Calculated properties

| formula | symmetry | functional | result |
|---|---|---|---|
| monoclinic NiPdPt2Si4 | Pm | DFT-r2SCAN | atomic volume 14 Å3/atom |
| tetragonal CeCoIrSi2 | I-4m2 | rMS-RPBEl | density of electronic states g(E) within roughly 0.2 eV on either side of the Fermi level 0.885 states/eV per atom |